{"compound": "TiSiC₂", "space_group": "P6₃mc", "method": "PET-OMat-S (machine-learned potential)", "E_form [eV per atom]": -0.08}
{"compound": "CaLuCuS₃", "space_group": "Cmcm", "method": "BEEF-vdW", "E_form [eV per atom]": -1.69}
{"compound": "CsCl₃", "space_group": "R-3m", "method": "PET-OMAD-S (machine-learned potential)", "E_form [eV per atom]": -1.09}
{"compound": "YPd₄Cu₂In", "space_group": "R-3m", "method": "DFT-LDA", "remark": "doubtful: it includes the strain energy of another functional's geometry", "E_form [eV per atom]": -0.46}
{"compound": "Mg₂YSbO₆", "space_group": "R3", "method": "WC", "remark": "doubtful: it includes the strain energy of another functional's geometry", "E_form [eV per atom]": -2.53}
{"compound": "Sc2SbSe", "space_group": "R-3m", "method": "r²SCAN", "remark": "doubtful: it includes the strain energy of another functional's geometry", "E_form [eV per atom]": -1.45}
{"compound": "Pb₆H₁₈F₂N₂Pd", "space_group": "C2/m", "method": "r2SCAN+rVV10", "E_form [eV per atom]": 0.14}
{"compound": "Co₂PtNi", "space_group": "Pmma", "method": "rMS-RPBEl", "remark": "doubtful: it includes the strain energy of another functional's geometry", "E_form [eV per atom]": -0.08}
{"compound": "BaSb4O6", "space_group": "P4/mmm", "method": "r²SCAN", "E_form [eV per atom]": -1.39}
{"compound": "MgPb₃Sn₂Se₆", "space_group": "P3m1", "method": "HSE", "E_form [eV per atom]": -0.65}
{"compound": "WSn₂S₄Se₂", "space_group": "C2/m", "method": "r2SCAN+rVV10", "E_form [eV per atom]": -0.46}
{"compound": "BaPd₃Ge", "space_group": "Imma", "method": "r2SCAN-L", "remark": "doubtful: it includes the strain energy of another functional's geometry", "E_form [eV per atom]": -0.62}
{"compound": "ScPtCuAl", "space_group": "F-43m", "method": "r2SCAN+D3(BJ)-ATM", "E_form [eV per atom]": -0.87}
{"compound": "ordered TiCo₂Ga₀.₅Al₀.₅", "space_group": "P4/mmm", "method": "MACE-MPA-0 (machine-learned potential)", "E_form [eV per atom]": -0.48}
{"compound": "Fe2Li6CuAg", "space_group": "Cm", "method": "PET-OMat-S (machine-learned potential)", "E_form [eV per atom]": 0.09}
{"compound": "InB₄N₂P₃", "space_group": "R3m", "method": "PET-OMat-S (machine-learned potential)", "remark": "doubtful: it includes the strain energy of another functional's geometry", "E_form [eV per atom]": -0.15}